crystal	symmetry	case	functional	remark	result
Nb1 P1	#109	NbAs-type structure, in shear on (001) along [110], other stresses relaxed	r2SCAN	-	elastic strain energy per atom at a shear strain of 1.4% 1.1 meV per atom; elastic strain energy per atom at a shear strain of 3.5% 6.8 meV per atom; elastic strain energy per atom at a shear strain of 7% 27.1 meV per atom; elastic strain energy per atom at a shear strain of 10.5% 60.5 meV per atom; elastic strain energy per atom at a shear strain of 14% 105.3 meV per atom; elastic strain energy per atom at a shear strain of 17.5% 158.9 meV per atom
C1 Zr1	#225	in tension along [100], other stresses relaxed	r2SCAN	past the first instability in r2SCAN	elastic strain energy per atom under a tensile strain of 10% 122.0 meV per atom; elastic strain energy per atom under a tensile strain of 12.5% 174.8 meV per atom; elastic strain energy per atom under a tensile strain of 15% 231.3 meV per atom; elastic strain energy per atom under a tensile strain of 17.5% 290.0 meV per atom; elastic strain energy per atom under a tensile strain of 20% 349.5 meV per atom; elastic strain energy per atom under a tensile strain of 22.5% 409.0 meV per atom
TiSi2	P6222	C40 structure, in tension along [2-1-10], other stresses relaxed	r2SCAN	-	elastic strain energy per atom under a tensile strain of 15% 212.6 meV per atom; elastic strain energy per atom under a tensile strain of 17.5% 264.3 meV per atom
Hf	#194	in tension along [2-1-10], other stresses relaxed	r2SCAN	-	elastic strain energy per atom under a tensile strain of 8.1% 50.8 meV per atom; elastic strain energy per atom under a tensile strain of 8.8% 56.1 meV per atom; elastic strain energy per atom under a tensile strain of 10% 66.0 meV per atom
Ge	#227	ordered alloy formed by replacing 1 out of every 16 Ge atoms with Be, neutral Ge15Be cell of symmetry R3m, in tension along [111], other stresses relaxed	r2SCAN	-	elastic strain energy per atom under a tensile strain of 1% 0.9 meV per atom; elastic strain energy per atom under a tensile strain of 2.5% 5.5 meV per atom; elastic strain energy per atom under a tensile strain of 5% 20.2 meV per atom; elastic strain energy per atom under a tensile strain of 7.5% 43.1 meV per atom; elastic strain energy per atom under a tensile strain of 10% 74.3 meV per atom; elastic strain energy per atom under a tensile strain of 12.5% 112.7 meV per atom
In1 P1	#216	ordered alloy formed by replacing 1 out of every 8 P atoms with As, neutral In8P7As cell of symmetry F-43m, in shear on (111) along [11-2], other stresses relaxed	r2SCAN	-	elastic strain energy per atom at a shear strain of 21% 74.6 meV per atom; elastic strain energy per atom at a shear strain of 24.5% 97.2 meV per atom; elastic strain energy per atom at a shear strain of 28% 121.5 meV per atom; elastic strain energy per atom at a shear strain of 31.5% 147.3 meV per atom; elastic strain energy per atom at a shear strain of 35% 173.8 meV per atom; elastic strain energy per atom at a shear strain of 38.5% 200.7 meV per atom
As1 In1	#216	in shear on (111) along [11-2], other stresses relaxed	r2SCAN	-	elastic strain energy per atom at a shear strain of 42% 210.7 meV per atom
Ba1 O3 Ti1	#99	tetragonal perovskite structure, in shear on (010) along [101], other stresses relaxed	r2SCAN	in r2SCAN the structure is unstable, or nearly so, even before it's strained	elastic strain energy per atom at a shear strain of 1.4% -1.2 meV per atom
Pt1 Si1	#62	MnP-type structure, axes b < a < c, in shear on (010) along [100], other stresses relaxed	r2SCAN	in r2SCAN the structure is unstable, or nearly so, even before it's strained; the structure may change to another form before the highest stress	elastic strain energy per atom at a shear strain of 30.6% 122.6 meV per atom; elastic strain energy per atom at a shear strain of 31.5% 127.1 meV per atom; elastic strain energy per atom at a shear strain of 35% 147.4 meV per atom; elastic strain energy per atom at a shear strain of 38.5% 170.8 meV per atom; elastic strain energy per atom at a shear strain of 42% 197.1 meV per atom